DFT results

When a pair of neutral Mo and Xe atoms in vacuum (for the lowest-energy unrestricted determinant found) is calculated with scalar-relativistic Hartree-Fock (remark: unlike r2SCAN's), the net number of unpaired spins (0.4 Å apart) is 4, the net number of unpaired spins (1.4 Å apart) is 4 and the net number of unpaired spins (2 Å apart) is 6.

When an isolated pair of neutral Be and Y atoms (lowest electronic state found, spin-unrestricted) is calculated with scalar-relativistic MP2 (remark: unlike r2SCAN's), the net number of unpaired spins (0.25 Å apart) is 1.

We ran scalar-relativistic LDA on an isolated pair of neutral P and V atoms (lowest electronic state found, spin-unrestricted) (remark: unlike r2SCAN's) and found that its net number of unpaired spins (1.4 Å apart) is 2.

When a pair of neutral Na and Lu atoms in vacuum (for the lowest-energy unrestricted determinant found) is calculated with scalar-relativistic r2SCAN, the net number of unpaired spins (2 Å apart) is 2, the net number of unpaired spins (2.2 Å apart) is 2, the net number of unpaired spins (2.4 Å apart) is 2, the net number of unpaired spins (2.6 Å apart) is 2, the net number of unpaired spins (2.8 Å apart) is 2 and the net number of unpaired spins (3 Å apart) is 2.

We ran scalar-relativistic r2SCAN on a pair of neutral Li and Y atoms in vacuum (for the lowest-energy unrestricted determinant found) and found that its net number of unpaired spins (0.1 Å apart) is 4, its net number of unpaired spins (0.125 Å apart) is 4, its net number of unpaired spins (0.15 Å apart) is 4, its net number of unpaired spins (0.2 Å apart) is 4, its net number of unpaired spins (0.25 Å apart) is 4 and its net number of unpaired spins (0.3 Å apart) is 4.

When a pair of neutral F and Re atoms in vacuum (for the lowest-energy unrestricted determinant found) is calculated with scalar-relativistic CCSD(T) (remark: unlike r2SCAN's), the net number of unpaired spins (1.4 Å apart) is 0.00.

When a pair of neutral Br and Re atoms in vacuum (for the lowest-energy unrestricted determinant found) is calculated with scalar-relativistic Hartree-Fock (remark: unlike r2SCAN's), the net number of unpaired spins (1.1 Å apart) is 2, the net number of unpaired spins (1.4 Å apart) is 4, the net number of unpaired spins (1.5 Å apart) is 4, the net number of unpaired spins (2 Å apart) is 6 and the net number of unpaired spins (2.2 Å apart) is 6.

We ran scalar-relativistic r2SCAN on a pair of neutral B and Ar atoms in vacuum (for the lowest-energy unrestricted determinant found) and found that its net number of unpaired spins (2.2 Å apart) is 1, its net number of unpaired spins (2.4 Å apart) is 1, its net number of unpaired spins (2.6 Å apart) is 1, its net number of unpaired spins (2.8 Å apart) is 1 and its net number of unpaired spins (3 Å apart) is 1.

When a pair of neutral Br and Cs atoms in vacuum (for the lowest-energy unrestricted determinant found) is calculated with scalar-relativistic MP2 (remark: unlike r2SCAN's), the net number of unpaired spins (1.3 Å apart) is 0.00 and the net number of unpaired spins (1.4 Å apart) is 0.00.

We ran scalar-relativistic LDA on a pair of neutral Xe and Bi atoms in vacuum (for the lowest-energy unrestricted determinant found) (remark: unlike r2SCAN's) and found that its net number of unpaired spins (0.9 Å apart) is 3 and its net number of unpaired spins (2.8 Å apart) is 1.

We ran scalar-relativistic Hartree-Fock on a pair of neutral Ne and Al atoms in vacuum (for the lowest-energy unrestricted determinant found) (remark: unlike r2SCAN's) and found that its net number of unpaired spins (0.7 Å apart) is 3.

We ran scalar-relativistic Hartree-Fock on a pair of neutral Li and Be atoms in vacuum (for the lowest-energy unrestricted determinant found) (remark: unlike r2SCAN's) and found that its net number of unpaired spins (1.3 Å apart) is 3 and its net number of unpaired spins (1.4 Å apart) is 3.